Simulation summary

[HISS+SOC] CaLaAuZn (F-43m), (110) surface, 5.2 Å film: work function = 2.9 eV
[DFT (PBEsol)] orthorhombic PuAl4 (#74), (100)-oriented surface, film thickness 8.8 Å (remark: not the ground state): work function = 3.7 eV
[HSE06+D3(BJ)] FeRhSe2 (P-4m2), sheet, 3 layers: work function = 4.2 eV
[r2SCAN+rVV10] tetragonal Sc3CoIn2 (#123), (110)-oriented surface, film thickness 6.7 Å: work function = 4.0 eV